First-principles data

Formula; Case; Theory; Remark; Intensity-weighted average harmonic wavenumber [1/cm]
amorphous SiO2 with 4.1 OH per nm²; band of the antisymmetric deformation of CH3 bonded to O (2 modes per cell) at the reacting site after the step O-H* + SiMe3(OMe) → O-SiMe2(OMe)* + CH4, 1.5 nm² cell; PBEsol; "such values missed their lab check in r2SCAN+rVV10; one small patch, and a learned potential made the glass; the product may have lower forms"; 1424